Compound  Space group  Method  Refractive index  Δn
La₄O₁₅SrTi₄  P321, No. 150  r2SCAN, of the electrons alone, at long wavelengths  2.361  0.096
Ba₂Na₂O₂S₄U  P-1, No. 2  r2SCAN, of the electrons alone, at long wavelengths  2.170  0.306
Li2MgF4  C2/m  r2SCAN, of the electrons alone, at long wavelengths  1.350  0.012
AsCsHg  Cmcm, No. 63  r2SCAN, of the electrons alone, at long wavelengths  2.456  0.782